{"formula": "rutile vanadium dioxide (100)", "case": "t_film = 4.6 Å", "xc": "DFT-r2SCAN", "remark": "doubtful", "work function φ [eV]": 5.5, "experimental value": "VO2 (P21/c): work function 4.81 eV"}
{"formula": "Co₆ZrGe₆ (101̄1)", "sg": "P6/mmm", "case": "t_film = 11.5 Å", "xc": "DFT-r2SCAN", "work function φ [eV]": 4.9}
{"formula": "MoSTe", "sg": "P3m1", "case": "nanosheet, 3 ML", "xc": "r2SCAN+rVV10", "remark": "doubtful", "work function φ [eV]": 3.7}
{"formula": "InAuSe₂", "case": "neutral Au_{Se} center (4-fold site) in a sheet, supercell of 36 atoms", "xc": "DFT-PBEsol", "remark": "doubtful", "work function φ [eV]": 4.6}
{"formula": "NaGa4", "case": "(100) film, about 8 Å thick, with Si for the outermost Ga", "xc": "DFT-r2SCAN", "work function φ [eV]": 3.4}
{"formula": "K2NiF4-type VSr₂O₄ (001)", "case": "t_film = 12.6 Å", "xc": "DFT-PBEsol", "work function φ [eV]": 1.8}
{"formula": "TiGeSi", "sg": "F222", "case": "(110) surface, 4.3 Å film", "xc": "DFT-PBE", "remark": "doubtful", "work function φ [eV]": 3.9}
{"formula": "hafnium monocarbide (112̄0)", "sg": "P6₃mc", "case": "t_film = 9.5 Å", "xc": "DFT (LDA)", "work function φ [eV]": 3.1, "experimental value": "HfC (Fm-3m): work function 3.47 eV (298 K)"}
{"formula": "MoRuNi", "sg": "C2/m", "case": "(001) surface, 12.0 Å film", "xc": "DFT-r2SCAN", "work function φ [eV]": 4.8}
{"formula": "CuK₂As (010)", "sg": "Cmcm", "case": "t_film = 19.1 Å", "xc": "DFT-PBE", "work function φ [eV]": 2.7}
{"formula": "MoW₂Si₆ (001)", "sg": "C222", "case": "t_film = 19.8 Å", "xc": "DFT-PBE", "work function φ [eV]": 4.4}
{"formula": "ordered Hf₀.₅Zr₀.₅Si (010)", "sg": "Pmc2₁", "case": "t_film = 10.5 Å", "xc": "DFT-PBE", "work function φ [eV]": 4.0}
{"formula": "NbTa₂Ge₆", "case": "film, in (001) orientation,, thickness ≈ 14 Å, indexed as {0001} in the underlying hexagonal cell", "xc": "optB86b-vdW", "work function φ [eV]": 4.6}
{"formula": "ThCr2Si2-type LaCo2P2", "sg": "I4/mmm", "case": "(101) surface, 3.5 Å film", "xc": "DFT-r2SCAN", "remark": "doubtful", "work function φ [eV]": 4.4}
{"formula": "gallium(III) phosphide", "case": "film, in (110) orientation,, thickness ~10 Å, Sb replacing the outermost P atoms", "xc": "rev-vdW-DF2", "work function φ [eV]": 4.2}
{"formula": "Ta3CN2", "sg": "Amm2", "case": "(010) surface, 18.3 Å film", "xc": "DFT-PBEsol", "work function φ [eV]": 4.5}
{"formula": "RuSbS (001)", "sg": "P2₁/c", "case": "t_film = 5.7 Å", "xc": "DFT-HSE06", "work function φ [eV]": 4.8}
{"formula": "rutile WO2", "sg": "P42/mnm", "case": "(100) surface, 12.5 Å film", "xc": "DFT-PBE", "work function φ [eV]": 5.9, "experimental value": "WO2 (P21/c): work function 4.95 eV"}
{"formula": "Rh3Si2", "sg": "P-3m1", "case": "(0001) surface, 10.1 Å film", "xc": "optB88-vdW", "work function φ [eV]": 4.9}
{"formula": "GeSSe", "case": "neutral Se_{Ge} center in a sheet, -1% in-plane biaxial strain, 36-atom supercell", "xc": "DFT-PBEsol", "remark": "doubtful", "work function φ [eV]": 5.8}
{"formula": "Ti₂OS₂ (112̄0)", "sg": "P6̄m2", "case": "t_film = 10.0 Å", "xc": "DFT-PBEsol", "work function φ [eV]": 4.5}
{"formula": "PtZrSi (010)", "sg": "Pnma", "case": "t_film = 3.9 Å", "xc": "DFT-PBE", "work function φ [eV]": 4.3}
{"formula": "indium bismuthide", "case": "film, in (100) orientation,, thickness ~12 Å, Sb replacing the outermost Bi atoms", "xc": "DFT-PBEsol", "work function φ [eV]": 4.3}
{"formula": "hcp Rh", "sg": "P63/mmc", "case": "(0001) surface, 4.4 Å film", "xc": "DFT (LDA)", "work function φ [eV]": 5.6, "experimental value": "Rh (Fm-3m): work function 4.98 eV (thermionic emission)"}